Computed values

crystal & space group & system & method & remark & result \\
\hline
C15 CaPd2 & - & - & revTPSS & - & V/N 18.6 A^3/atom \\
tetragonal SnCuO2 & P4mm & - & r²SCAN & doubtful: it includes the strain energy of another functional's geometry & ΔEf -0.90 eV per atom \\
In3AlN4 & P3m1 & - & PBEsol & - & calculated direct band gap 0.219 eV \\
Ga2TeSe & - & nanosheet & PBEsol & - & CBM effective mass 0.15 m_e \\